{"formula": "bare α-quartz SiO2(0001), closed by siloxane bridges", "case": "etch step (*O)2SiF2 + HF(g) + HF(g) → (*O)SiF3 + *OH + HF(g) (HF breaking the Si-O back bond, with a second HF as the proton's relay; once the site has reacted with 2 HF), 1.44 nm² cell", "xc": "RPBE//r²SCAN+rVV10", "remark": "r2SCAN+rVV10 missed its lab check on barriers", "activation energy from the adsorbed state [eV]": 0.96, "E_TS (relative to separated reactants) [eV]": 0.75, "reverse activation energy relative to the adsorbed products [eV]": 0.94}
{"formula": "Ge(100)-(2×1):H, one H per surface dimer atom", "case": "reaction Ge-H* + Si2Cl6 → Ge-Si(SiCl3)Cl2* + HCl (ligand exchange on a hydrogen-ended surface; SiCl3 = trichlorosilyl), lateral cell area of 1.28 nm²", "xc": "RPBE//r²SCAN+rVV10", "remark": "not checked against measurements", "activation energy from the adsorbed state [eV]": 1.80, "TS energy vs. separated reactants [eV]": 2.44, "reverse activation energy from the adsorbed products [eV]": 1.00, "overall energy barrier including desorption (largest rise from any state to a later one) [eV]": 2.44}
{"formula": "otherwise clean Si(001)-2×1 at ε∥ = −1.5%", "case": "reaction SiH2Cl* → SiH2* + Cl* (decomposition of an adsorbed fragment; the group's Cl moves to a surface Si atom that is three or more bonds from its site, and its Si atom bonds to a surface Si atom that is two bonds from its site) at the two atoms of one dimer (Si-SiH2Cl and Si-Cl), lateral cell area of 2.29 nm²", "xc": "RPBE//r²SCAN+rVV10", "remark": "r2SCAN+rVV10 missed its lab check on barriers; a state with two lone dangling bonds may have a lower, spin-polarized form; the reference surface relaxed to a lower form", "forward reaction barrier, E_a,fwd [eV]": 0.65, "backward reaction barrier [eV]": 0.85}
{"formula": "F-terminated α-Al₂O₃(0001) (15.3 F/nm²)", "case": "ligand transfer F* + SiH2Cl2 → Cl* + SiH2FCl, which hands Cl to a top Al atom (originally bonded to 3 O and 3 F), A = 1.37 nm² per surface cell", "xc": "r²SCAN+rVV10", "remark": "this method missed its lab check on barriers; a surface atom is also pulled from its site", "activation energy from the adsorbed state [eV]": 3.05, "E_TS relative to the separated reactants [eV]": 2.78, "reverse activation energy from the adsorbed products [eV]": 0.96, "overall barrier including desorption (largest rise from any state to a later one) [eV]": 3.05}